According to SevenNet-0 (machine-learned potential), monoclinic FeCo2Pt6Ni3 (C2/m) has a volume of 13.5 Å³/atom.
At the r2SCAN level, trigonal AlSiP (P3m1) (uniaxially strained by -1.5% along [0001]) shows a lattice constant a of 3.871 Å, a lattice constant c of 9.377 Å, a density of 2.348 g/cm³, a mean distance to the nearest neighbour of 2.323 Å, a shortest distance from Al to its first shell of neighbours of 2.331 Å and a longest distance from Al to its first shell of neighbours of 2.448 Å.
At the AM05 level, rhombohedral Li5H4F (R-3m) shows a formation energy of -0.88 eV/atom.
According to r²SCAN+SOC, tetragonal BaAg2Si2 (I4/mmm) has a computed band gap of 0.00 eV.